Task: estimate the r²SCAN+rVV10 result for MgZr(PO4)2·4H2O (space group P-1).
Answer: B_0 40 GPa

Task: estimate the DFT (HSE06) result for CaV2O5 (space group Pmmn, #59).
Answer: bandgap of the HSE06 calculation used as input to G0W0 3.34 eV

Q: What does r²SCAN give for Cu2SnTe2S (space group Cmc21, #36)?
A: The B_0 is 57 GPa.

Q: What does r²SCAN give for Ag3Ni4ScO12 (space group Im-3)?
A: The theoretical density is 6.81 g/cm³, the formation energy ΔE_cp relative to the most competing phases is 83 meV atom⁻¹, the atomization energy per atom is 4.30 eV per atom and the density of states at the Fermi energy is 0.15 per eV per atom.